Calculated properties

When the (0001) face of hexagonal V<sub>12</sub>Al<sub>3</sub>C<sub>8</sub> (P6<sub>3</sub>/mcm, #193) is calculated with r2SCAN, the surface energy is 2.49 J/m2.
We ran r2SCAN on tetragonal BaGe<sub>2</sub>P<sub>2</sub> (P4<sub>2</sub>mc, #105) and found that its density is 4.57 g/cm³, its energy above competing phases is -21 meV/atom and its cohesive energy is 3.94 eV/atom. In the lab, it shows a density of 4.6 g/cm³ (single crystal, measured density).